DFT results

We ran TASK on BaCa2NP (space group P4/mmm) and found that its calculated lowest direct bandgap is 0.811 eV. When Ag2ZnGa2S5 (space group Cm) (-0.5% biaxial strain in the (001) plane) is calculated with HSE06 hybrid DFT, the calculated lowest direct bandgap is 1.719 eV. We ran DD-RSH-CAM on Na2PdS2 (space group Cmc21) and found that its calculated lowest direct bandgap is 3.087 eV. We ran r2SCAN0 on monoclinic Ag4Cd2SnGeS8 (space group Pm, no. 6) (at 4.5 GPa) and found that its calculated lowest direct bandgap is 2.654 eV.